Computed values

| Crystal | System | Theory | Remark | Result |
|---|---|---|---|---|
| the gas-phase protolysis TaBr2F3 + HF → TaBrF4 + HBr | - | transition-state theory with Eckart tunneling on CCSD(T)//ωB97X-D3(BJ) | the same calculation in ωB97M-V missed its lab check on rates; overstated, as the saddle lies below the reactants; its basis overbinds saddles with such heavy atoms, so the barrier is probably too low | log10 of the rate constant in cm³ molecule⁻¹ s⁻¹ (100 °C, high-pressure limit) -12.5; log10 of the rate constant in cm³ molecule⁻¹ s⁻¹ (200 °C, high-pressure limit) -12.6; log10 of the rate constant in cm³ molecule⁻¹ s⁻¹ (300 °C, high-pressure limit) -12.7; log10 of the rate constant in cm³ molecule⁻¹ s⁻¹ (400 °C, high-pressure limit) -12.7 |
| H/Si<sub>0.5</sub>Ge<sub>0.5</sub>(100)-(2×1) with two H per dimer (one on each atom) | band of the Ge-H stretch of GeH bonded to Ge and two Si (one mode per cell) at the reacting site before the step Si-H* + Hf(NEtMe)4 → Si-Hf(NEtMe)3* + HNEtMe, 1.2 nm² cell | r2SCAN+rVV10 | one random arrangement of the alloy | mean length of the stretching bonds 1.540 Å; Cartesian force constant between the bond's two atoms (along the bond) 15.1 eV/Å² |
| amorphous ternary oxide containing gallium and zinc in a mole ratio of 1 to 2 | O atom (neighbours Ga at 1.95 Å (which has 4 O), Ga at 1.95 Å (4 O), Ga at 1.97 Å (3 O), Zn at 2.20 Å (4 O); 2.59 Å from the defect) at an O vacancy (charge 0; the missing O was bonded to 2 Ga and 2 Zn; nearest metals Ga at 1.6 Å, Ga at 1.7 Å, Zn at 2.6 Å, Zn at 2.8 Å and Zn at 3.3 Å) | r2SCAN with a full core hole | such values missed their lab check; a learned potential made the glass; includes a lasting rearrangement of the glass | shift of the onset of the O K-edge absorption (relative to the same atom without the defect) 0.14 eV; shift of the centroid of the O K-edge absorption (relative to the same atom without the defect) -0.34 eV |
| Ge(100)-(2×1), with one H on each dimer atom | etch step (*Ge)Ge(OH)3 + H2O(g) + NH3(g) → *GeH + Ge(OH)4(g) + NH3(g) (H2O breaking the last Ge-Ge back bond, with NH3 as the proton's relay; once the site has reacted with 2 H2O), 1.28 nm² cell | HSE06-D3(BJ)//r2SCAN+rVV10 | its k-points omit Γ, so the gap may be too wide; may include the relief of strain in an etched pit | calculated gap of the thin slab with its surface states (after the step, with any gaseous product gone) 1.88 eV; highest occupied level of the slab (after the step, with any gaseous product gone, relative to vacuum) -5.14 eV; lowest unoccupied level of the slab (after the step, with any gaseous product gone, relative to vacuum) -3.26 eV |